Simulation summary

We ran DD-PBE0 on r²SCAN+rVV10 geometries on Ca-site-substituted CaTiO₃ in the perovskite structure (1 Zn per 8 f.u.) (zero-stress equilibrium, Pm structure) (remark: not checked against measurements) and found that its theoretical band gap is 4.0 eV.